Simulation summary

r2SCAN+rVV10 gives monoclinic HfO2 (P21/c) alloyed with La and P at 6.25% and 6.25% of the metal sites, respectively (stress-free, Hf28La2P2O64 SQS supercell, one configuration) an effective coordination of La atoms of 6.1, a mean bond length of lanthanum atoms of 2.359 Å, an effective coordination of Hf atoms of 6.4, a mean bond length of hafnium atoms of 2.118 Å, an effective coordination of P atoms of 4.0 and a mean bond length of phosphorus atoms of 1.552 Å.
ωB97M-V//ωB97X-D3(BJ) predicts that the gas-phase protolysis PtH2(MeCp)(CH3) + H2 → PtH3(MeCp) + CH4 (remark: this method missed its lab check on transition metals' reaction enthalpies) has a 298 K reaction enthalpy of -82.5 kJ/mol, a Δ_rG(100 °C, 1 bar) of -91.1 kJ/mol, a Δ_rG(200 °C, 1 bar) of -93.2 kJ/mol, a Δ_rG(300 °C, 1 bar) of -95.0 kJ/mol and a Δ_rG(400 °C, 1 bar) of -96.6 kJ/mol.
PW6B95-D3(BJ)//ωB97X-D3(BJ) gives the gas-phase protolysis Ta((CH3)3CN)(N(CH3)2)3 + CH3CH(CH3)OH → Ta(CH3CH(CH3)O)((CH3)3CN)(N(CH3)2)2 + HN(CH3)2 (remark: the same calculation in ωB97M-V missed its lab check on transition metals' reaction enthalpies) a 298 K reaction enthalpy of -64.4 kJ/mol.
LAK on r2SCAN geometries gives a Zn atom (bonded to 4 O; 2.70 Å from the defect) at an O vacancy holding two H (charge +2; as one H on metal and a hydroxyl; the missing O was bonded to 2 Ga and 1 Zn; nearest metals Ga at 1.7 Å, Zn at 2.0 Å, Ga at 2.5 Å, Zn at 2.9 Å and Ga at 3.1 Å) in amorphous ternary oxide containing gallium and zinc in a mole ratio of 2 to 1 (remark: such values missed their lab check; a learned potential made the glass; includes a lasting rearrangement of the glass) an electric quadrupole interaction constant C_Q(⁶⁷Zn) of 21.9 MHz.
TASK on r2SCAN+rVV10 geometries gives (0001)-oriented wurtzite-type AlN between Ru(0001) electrodes at zero bias (8 cation planes thick, hcp Ru strained to fit the film, abrupt single-domain model, with 2/3 N added for each outermost cation at its top interface, at the top electrode) (remark: the same calculation in r2SCAN+rVV10 missed its lab check; includes any change in the interface's bonding) a Φ_n(P away from electrode) − Φ_n(P toward electrode) of -1.27 eV.
ωB97M-V/SMD//B3LYP-D4 predicts that F⁻-induced Si–O bond scission in the SiO2 model cluster Si(OSiH3)(OH)2-OSiH3 in water (4 added explicit waters, c(etchant) = 1 mol/L, along the associative path) (remark: this method missed its lab check) has a ΔE_el(separated reactants → reactant complex) of -61.2 kJ/mol, an electronic energy change from the separated reactants to the first transition state (forming the Si-F bond) of -46.4 kJ/mol, a ΔE_elec of the intermediate (adduct) vs. separated reactants of -62.9 kJ/mol, a ΔE(TS2, Si–O cleavage) relative to separated reactants of -18.2 kJ/mol and an electronic energy of the product complex relative to the isolated reactants of -49.0 kJ/mol.
rev-vdW-DF2//r2SCAN+rVV10 gives the etch step (*CH2)SiF(CH3)2 + HF(g) → *CH3 + SiF2(CH3)2(g) (HF breaking the last Si-C back bond) on SiO2(101) surface in the α-cristobalite phase with a silanol number of 4.9 OH/nm² (single silanols) (in-plane cell area of 1.63 nm²) (remark: r2SCAN+rVV10 missed its lab check on barriers) an energy barrier from the adsorbed reactants to the transition state of 1.47 eV, a transition state energy E_TS referenced to the free reactants of 1.13 eV and a ΔE‡_rev (adsorbed products → TS) of 2.59 eV.
rev-vdW-DF2 predicts that HCOO* → CO2* + H* on Rh(100) (remark: not checked against measurements) has a reaction energy for separately adsorbed reactants and products of 0.01 eV.